r2SCAN+rVV10 predicts that a Pca2_1 Hf$_{0.5}$Zr$_{0.5}$O$_2$(001) ferroelectric capacitor with Si-terminated CoSi$_2$(001) electrodes under short-circuit boundary conditions (film: 16 cation layers of ordered alloy, electrodes: fluorite-type CoSi$_2$ strained to film, model: abrupt and single-domain, polarization reference: cubic fluorite) (remark: this method missed its lab check; the electrode is strained by up to 5.1%; includes any change in the interface's bonding) has an effective screening length of the metal–ferroelectric interface of 0.001 angstrom. r2SCAN+rVV10 predicts that an MFM capacitor at V = 0 (film: Pca21 HfO$_2$ (001), both electrodes: TiN (111) with Ti termination) (8 cation planes thick, rock-salt TiN strained to fit the film, abrupt single-domain model, polarization counted from cubic fluorite, with 1/2 O removed for each outermost cation at its top interface, at the top electrode) (remark: this method missed its lab check; includes any change in the interface's bonding) has an effective screening length of the metal–ferroelectric interface of 0.079 angstrom.